DFT results

Al3As2Sb (Pmn2_1)
functional: HSE06
computed electronic band gap: 1.3 eV

MgLaMn2Al (F222)
functional: LDA
electronic DOS in a window of about ±0.4 eV centered on the Fermi energy: 0.929 states/eV per atom
spin polarization ratio near the Fermi energy: -0.81 %
highest spin moment of any atom: 1.327 μ_B

CuCdScS3 (Cm), lattice fixed to that of CuCdGaS3
functional: PBEsol
remark: without LO-TO splitting
highest-frequency Γ mode without LO–TO splitting: 406 1/cm

Mg2Cd2HgTe5 (Imm2), -0.8% biaxial strain in the (100) plane
functional: r2SCAN
wavenumber of the lowest-lying optical phonon at the Brillouin zone centre (negative if imaginary): 22.64 1/cm
average high-frequency dielectric constant: 6.968
mean long-wavelength refractive index: 2.640

Rb3BiF6 (R3)
functional: SevenNet-l3i5 (machine-learned potential)
volume: 23 A^3/atom

BaRhSiGe2 (Fmm2)
functional: BEEF-vdW
computed electronic band gap: 0.0 eV

NaTaSe2 (P-6m2)
functional: SCAN+rVV10
formation energy from the elements: -1.0 eV per atom

KAgPtF6 (P312), lattice fixed to that of RbAgPtF6
functional: PBEsol
computed electronic band gap: 2.3 eV

LiScPtSi (F-43m), +2% biaxial strain in the (001) plane
functional: SevenNet-l3i5 (machine-learned potential)
energy difference ΔE with respect to the unstrained lattice: 0.674 meV per atom
average in-plane stress (σxx + σyy)/2 (tensile > 0): 0.561 GPa

calcium peroxide (Immm), -0.75% biaxial strain parallel to (100)
functional: TASK
computed electronic band gap: 3.2 eV

Cs6OTe2 (Fm-3m)
functional: N12
CBM effective mass: 0.29 m_e

MgZrTiO5 (Cmc2_1)
functional: mBEEF
CBM effective mass: 2.53 m_e

Cs2CuAuO4 (Amm2)
functional: PBEsol
vt (polycrystal): 1.479 km s⁻¹
Debye temperature ΘD from the average sound velocity: 174.1 K

YCd2AsO6 (R3)
functional: SevenNet-l3i5+D3(BJ) (machine-learned potential)
formation energy from the elements: -1.8 eV per atom

Cd3HgTe4 (Pm)
functional: PBEsol
formation energy from the elements: -0.3 eV per atom

CrRh (P4/mmm)
functional: HSE06
volume: 12 A^3/atom

Sc3In2Al (P4/mmm)
functional: MACE-MPA-0 (machine-learned potential)
polycrystalline shear modulus in the Voigt-Reuss-Hill approximation: 38.92 GPa
E_Hill: 97.40 GPa
C11: 108.8 GPa
C12: 27.85 GPa
C13: 55.28 GPa
C33: 94.66 GPa

Cu2AgZn (P4/mmm)
functional: HSE03
wavenumber of the lowest-lying optical phonon at the Brillouin zone centre (negative if imaginary): 117.6 1/cm

Mn2CSb (P6_3/mmc), lattice fixed to that of Nb2CSb
functional: mBEEF
computed electronic band gap: 0.0 eV

Sn3Ge2Si3 (P3m1)
functional: HSE06
formation energy from the elements: 0.2 eV per atom

In2Ga5Sb4As3 (Cm)
functional: PET-OMAD-S (machine-learned potential)
volume: 27 A^3/atom

Ta2PtGa3 (R-3m), lattice fixed to that of Ta2PtCu3
functional: r2SCAN
electronic DOS in a window of about ±0.2 eV centered on the Fermi energy: 0.323 states/eV per atom

delta-AuSn (P6_3/mmc), +0.5% uniaxial strain parallel to [0001]
functional: HSE06
remark: without LO-TO splitting
highest-frequency Γ mode without LO–TO splitting: 149 1/cm

BaSnWO6 (P312)
functional: HSE06
CBM effective mass: 0.70 m_e